Computed values

With ωB97X-D3(BJ), we obtain for the product complex of the gas-phase reaction CoCp2 + Si(NH2)4 → Co(NH2)Cp + Si(NH2)3(cyclo[CHCHCHCHCH]) (doublet; second reactant: a molecular model of an amino group; surface modeled: silicon nitride) a Si-C distance (bond that the reaction forms) of 2.02 Å and a Si-C Mayer bond order (bond that the reaction forms) of 0.80.
Calculations on the protonolysis reaction SiH3CH3(g) + H2(g) → SiH4(g) + CH4(g) with ωB97X-D3(BJ) yield a Si-C distance (reacting bond in the first reactant) of 1.87 Å, a Si-C Mayer bond order (reacting bond in the first reactant) of 1.10, a Hirshfeld charge on the Si in the first reactant of 0.31 e, a H-H distance (reacting bond in the second reactant) of 0.76 Å and a H-H Mayer bond order (reacting bond in the second reactant) of 1.00.
With B3LYP-D4/C-PCM, we obtain for the intermediate in the aqueous cleavage of the Si-C bond of Si(OH)3-C6H5 (a cluster model of a low-k film, as made or after a plasma) by F⁻ (3 further explicit waters, etchant at 1 mol/L, associative path; at this point: adduct) a Si-C distance (bond to the leaving group) of 1.885 Å, a Si-F distance (new bond) of 1.787 Å and an angle between the new bond and the bond to the leaving group of 90 degrees.
Calculations on the transition state of the gas-phase silylation In(CH3)3 + Si2Cl6 → In(SiCl3)(CH3)2 + SiCl3CH3 (singlet path, step 2 of 2) with ωB97X-D3(BJ) yield a Si-C distance (bond that the reaction forms) of 1.88 Å and a Si-C Mayer bond order (bond that the reaction forms) of 1.09.
Calculations on the gas-phase ligand exchange SiBr4 + In(CH3)3 → SiBr3CH3 + In(CH3)2Br with ωB97X-D3(BJ) yield a Si-C distance (new bond in the first product) of 1.84 Å, a Si-C Mayer bond order (new bond in the first product) of 1.20, a Hirshfeld charge on the Si in the first product of 0.30 e, a In-Br distance (new bond in the second product) of 2.49 Å, a In-Br Mayer bond order (new bond in the second product) of 0.93 and a Hirshfeld charge on the In in the second product of 0.59 e.
Calculations on the gas-phase protolysis Si(CH3)4 + HI → SiI(CH3)3 + CH4 with ωB97X-D3(BJ) yield a Si-C distance (reacting bond in the first reactant) of 1.88 Å, a Si-C Mayer bond order (reacting bond in the first reactant) of 1.12, a Hirshfeld charge on the Si in the first reactant of 0.39 e, a H-I distance (reacting bond in the second reactant) of 1.61 Å and a H-I Mayer bond order (reacting bond in the second reactant) of 0.99.
With ωB97X-D3(BJ), we obtain for an intermediate of the gas-phase ligand exchange PtH(CH3)(cod) + SiH4 → PtH2(cod) + SiH3CH3 (singlet, whose only reacting bonds are the old Pt-C and the new Pt-H; cod: 1,5-cyclooctadiene) a Si-C distance (bond that the reaction forms) of 3.06 Å and a Si-C Mayer bond order (bond that the reaction forms) of 0.04.
With B3LYP-D4/C-PCM, we obtain for the first transition state in the aqueous cleavage of the Si-C bond of Si(OH)2-CH2 in the ring Si(OH)2CH2(SiH2CH2) (a cluster model of SiC or SiCO) by OH⁻ (3 further explicit waters, etchant at 1 mol/L, associative path; at this point: Si-O forms) a Si-C distance (bond to the leaving group) of 1.897 Å, a magnitude of the imaginary frequency of 169 cm-1, a Si-O distance (forming bond) of 2.328 Å and an angle between the forming bond and the bond to the leaving group of 87 degrees.
With ωB97X-D3(BJ), we obtain for the product complex of the gas-phase reaction Al(CH3CH(CH3)O)(CH3)2 + SiCl(OSiH3)3 → Al(CH3CH(CH3)O)(CH3)Cl + Si(CH3)(OSiH3)3 (singlet; second reactant: a molecular model of a chloride; surface modeled: silica) a Si-C distance (bond that the reaction forms) of 1.84 Å and a Si-C Mayer bond order (bond that the reaction forms) of 1.23.